We ran r²SCAN on the F1 N1 O1 Sr3(103) surface (Imm2) and found that its surface formation energy is 0.58 J/m^2.
We ran r²SCAN on the Al1 Ga1 La1 O6 Sm1(111) surface (Pc) and found that its surface formation energy is 1.41 J/m^2.